First-principles data

formula	space group	case	theory	result
Li2SnBr4Cl2	I4/mmm	-	AM05	lowest optical phonon at the zone centre (negative if imaginary) -167.2 cm⁻¹
double perovskite Ba₂MgWO₆	Fm3̄m, #225	ε_biax = -0.8% in the (001) plane	PBEsol	lowest optical phonon at the zone centre (negative if imaginary) 115.8 cm⁻¹; mean electronic relative permittivity 4.622; long-wavelength refractive index (mean over directions) 2.150; birefringence (extraordinary less ordinary index) 0.002
Na₂MoO₃	C2/m, #12	-	PBEsol	density of states within about 0.4 eV of the Fermi level 0.354 states/eV per atom
LiCuB₂C₂	Imm2, #44	-	PBEsol	formation energy -0.08 eV per atom
W₂NbCN₂	Cm, #8	Cm-ordered, unlike-pair fraction 56%	PBE	formation energy -0.40 eV per atom
Ta₂WN₃	P6̄, #174	-	PBE	lattice constant a 5.198 Å; lattice constant c 2.918 Å; density 14.29 g/cm³; mean distance to the nearest neighbour 2.082 Å; shortest distance from N to its first shell of neighbours 2.040 Å; longest distance from N to its first shell of neighbours 2.174 Å
HfSnO₄	Pmn2₁, #31	external pressure of 20 GPa	r²SCAN	volume 11.3 Å³ per atom
RuRhAl₂	Fm3̄m, #225	-	PBEsol	bulk modulus 219 GPa